r2SCAN with semicore states run on InGaZnO4 (amorphous), 24 Zn atoms, defect-free, quenched sample 7 (remark: such values missed their lab check; a learned potential made the glass) finished: site-averaged absolute value of C_Q for ⁶⁷Zn (all Zn sites) = 21.8 MHz, ⟨abs(C_Q)⟩ of ⁶⁷Zn over the 17 sites with 4 Zn–O bonds each = 22.5 MHz, ⟨abs(C_Q)⟩ of ⁶⁷Zn over the 5 sites with 5 Zn–O bonds each = 20.3 MHz